Simulation summary

With DFT-r2SCAN, we obtain for the (101) surface of TiTaAl6 in P4/mmm a work function φ of 4.35 eV.

Calculations on the (20-25) surface of Ca2Al3Si in R-3m with DFT-r2SCAN yield a work function φ of 3.24 eV.

Calculations on the (110) facet of B2 FeRh in #221 with DFT-r2SCAN yield a γ_surf of 2.09 J/m^2.

With DFT-r2SCAN, we obtain for the (100) facet of K2B4O5(OH)4·H2O in #2 a γ_surf of 0.26 J/m^2.

Calculations on Ca2MoO4 in #61 with r2SCAN+U yield a crystal density of 4.31 g/cm³ and an energy relative to the most stable decomposition products of 22 meV per atom.

Calculations on the (011) facet of Ti4O in #47 with DFT-r2SCAN yield a γ_surf of 2.05 J/m^2.

With DFT-r2SCAN, we obtain for Li2NiGa in #216 a crystal density of 4.77 g/cm³, an energy relative to the most stable decomposition products of 16 meV per atom, an E_coh of 2.92 eV/atom and a density of states at the Fermi level of 0.43 per eV per atom.

With DFT-r2SCAN, we obtain for Pr2Al2Ge in #71 a volume per atom of 24.4 Å^3/atom.

With DFT-r2SCAN, we obtain for GdNiGa2 in Cmcm a net magnetic moment μ of 1.81 μB/atom.

With DFT-r2SCAN, we obtain for KTbS2 in #166 an electron effective mass of 0.55 m_0.

With r2SCANh, we obtain for La12NbSb3O28 in #12 a calculated band gap including spin-orbit coupling of 4.77 eV, a crystal density of 6.50 g/cm³ and an energy relative to the most stable decomposition products of 0 meV per atom.

Calculations on Rb2PtC2 in P-3m1 with DFT-HSE06 yield a calculated E_g^dir of 1.81 eV.